Simulation summary

binary-encounter-Bethe (BEB) theory on Hartree-Fock orbitals with an ωB97M-V threshold predicts that gaseous NH2I (name: iodoamine) (remark: not checked against measurements) has a total electron-impact ionization cross section at 70 eV of 7.71 Å², a total electron-impact ionization cross section at 100 eV of 7.23 Å², a total electron-impact ionization cross section at 200 eV of 5.46 Å², a total electron-impact ionization cross section at 500 eV of 3.08 Å² and a total electron-impact ionization cross section at 1000 eV of 1.84 Å².
binary-encounter-Bethe (BEB) theory on Hartree-Fock orbitals with an ωB97M-V threshold gives gaseous GeClI (name: chloroiodogermylene) (remark: not checked against measurements) a total electron-impact ionization cross section at 70 eV of 11.8 Å², a total electron-impact ionization cross section at 100 eV of 10.8 Å², a total electron-impact ionization cross section at 200 eV of 7.92 Å², a total electron-impact ionization cross section at 500 eV of 4.36 Å² and a total electron-impact ionization cross section at 1000 eV of 2.57 Å².